Computed values

With r2SCAN, we obtain for Cr2 Gd1 Si2 (space group I4/mmm, no. 139) an elastic tensor component C11 of 154 GPa, an elastic tensor component C12 of 70.0 GPa, an elastic tensor component C13 of 57.8 GPa, an elastic tensor component C33 of 213 GPa, an elastic tensor component C44 of 89.7 GPa and an elastic tensor component C66 of 73.2 GPa.
With r2SCAN+rVV10, we obtain for In2 S2 Te1 (space group I4₁md, no. 109) an elastic tensor component C11 of 40.9 GPa, an elastic tensor component C12 of 9.0 GPa, an elastic tensor component C13 of 11.5 GPa, an elastic tensor component C33 of 36.7 GPa, an elastic tensor component C44 of 14.4 GPa and an elastic tensor component C66 of 9.4 GPa.
Calculations on Ca1 P2 S6 (space group C2/c, no. 15) with r2SCAN yield an elastic tensor component C44 of 11.1 GPa, an elastic tensor component C55 of 4.9 GPa, an elastic tensor component C66 of 10.4 GPa, an elastic tensor component C15 of 2.7 GPa, an elastic tensor component C25 of 0.0 GPa and an elastic tensor component C35 of 0.9 GPa.
With r2SCAN+U, we obtain for Li1 Mn4 O8 (space group P2₁2₁2₁, no. 19) an elastic tensor component C44 of 81.4 GPa, an elastic tensor component C55 of 81.1 GPa and an elastic tensor component C66 of 91.3 GPa.